Simulation summary

| Crystal | Symmetry | Method | Volume [Å³/atom] |
|---|---|---|---|
| MnAl3Zn2S8 | R-3m | PBEsol | 17.4 |
| PbHgCu2S3Se | Cm | r2SCAN | 23.0 |